When VWFeCoSi2 [Pmc21] is calculated with DFT-PBEsol, the formation energy is -0.5 eV/atom.
We ran HSEsol on Rb4LiSn8TeBr19 [P1] (remark: without LO-TO splitting) and found that its highest zone-center phonon is 324 cm-1.
When sodium lutetium fluoride (NaLuF4) [No. 62] is calculated with DFT-r2SCAN, the bulk modulus is 83 GPa.
When thallium bismuth selenide (TlBiSe2) [No. 166] is calculated with HSE06 with spin-orbit coupling, the inversion energy by HSE06 (negative if inverted) is -0.13 eV, the band gap by HSE06 with spin-orbit coupling is 0.13 eV and the topological band gap by HSE06 is 0.13 eV.